[r2SCAN meta-GGA] Ba2CdSb2 (Cmc21), neutral Ba vacancy (7-fold site), 30-atom cell: mean outward shift of the defect site's first shell of neighbours = -0.084 Å, largest shift of a host atom = 0.535 Å
[DFT-LDA] (010)-oriented CuIn2Se3Cl surface (Cm), 8.2 Å film: electron affinity = 4.64 eV
[r2SCAN meta-GGA] Pd8SnAs2 (P-1), Cd(Pd) (13-fold site), 1 in 24: lattice constant a = 4.832 Å, lattice constant b = 5.735 Å, lattice constant c = 7.300 Å, mean distance from the doped site to its 13 nearest neighbours = 2.937 Å, change in volume per atom = 1.037 %
[r2SCAN meta-GGA] In3NPSb (Cm), neutral V(Sb) (site 2 of 2), 36-atom cell: density of states within about 0.4 eV of the Fermi level = 0.140 states/eV per atom
[PBEsol+U] filled skutterudite NdRu4Sb12: density of states within about 0.4 eV of the Fermi level = 0.544 states/eV per atom, spin polarisation near the Fermi level = 8.17 %, largest spin moment on one atom = 3.108 μB
[DFT-LDA] cubic trizirconium tetranitride, neutral V(N), 28-atom cell, Zr-rich (remark: doubtful: it includes the strain energy of another functional's geometry): formation energy = -0.07 eV
[DFT (PBEsol)] Rb4AuBr3 (Cmmm), neutral O(i), 32-atom cell: theoretical widest gap near the Fermi level = 1.694 eV, theoretical gap between filled and empty levels = 1.694 eV
[HSE06 hybrid DFT] Rh5InAl4 (P4/mmm), (110) surface, 8.4 Å film: density of states within about 0.2 eV of the Fermi level = 0.281 states/eV per atom
[DFT-LDA] potassium hexabromoiridate (C2/m): density of states within about 0.2 eV of the Fermi level = 0.912 states/eV per atom, largest spin moment on one atom = 0.000 μB
[optPBE-vdW] (100)-oriented Pt4CuGa surface (C2/m), 16.5 Å film (remark: doubtful: it includes the strain energy of another functional's geometry): surface energy = 1.69 J/m²
[rMS-RPBEl] lithium tetrathiophosphate (Pmn21), N(S) (site 2 of 3), 1 in 16 (remark: doubtful: it includes the strain energy of another functional's geometry): substitution energy = 2.27 eV
[DFT-LDA] (110)-oriented VCr surface (Imma), 4.7 Å film: work function = 3.86 eV